First-principles data

gallium(II) sulfide, two-dimensional (2D) nanosheet | GGA-PBEsol (remark: doubtful) | hole mass (harmonic mean over directions): 2.693 m_e
ordered Ba₀.₅Sr₀.₅ZrO₃ [P4/mmm, no. 123] | GGA-PBEsol | density: 5.818 g/cm³ | mean distance to the nearest neighbour: 2.242 Å | lattice constant a: 4.157 Å | lattice constant c: 8.313 Å | mean distance from the Zr site to its 6 nearest neighbours: 2.079 Å
Hf4ZrC5 [R-3m], +2% biaxial strain in the (0001) plane, other dimensions held | GGA-PBE | density of states within about 0.2 eV of the Fermi level: 0.144 states/eV per atom | mean in-plane stress, positive in tension: 10.76 GPa
Cr1 Ge1 Nb1 O6 Sr1 [F4̄3m, no. 216] | PBE+U | theoretical band gap: 1.67 eV
Cr1 Na1 O6 Sn2 [C2/c, no. 15] | r2SCAN meta-GGA | magnetic moment: 0.30 μB/atom
Fe2 Mn1 Ni9 [P3̄m1, no. 164], +1.5% biaxial strain parallel to (0001) | GGA-PBEsol | volume: 10.9 Å³/atom
Li4CoZnIn2 [R3m], +0.8% biaxial strain in the (10-10) plane | CHGNet 0.3.0 (machine-learned potential) | energy relative to the unstrained cell: 0.336 meV/atom | mean in-plane stress, positive in tension: 0.423 GPa
alpha-manganese telluride, -2% biaxial strain parallel to (0001) | GGA-PBEsol (remark: doubtful) | density of states within about 0.2 eV of the Fermi level: 0.198 states/eV per atom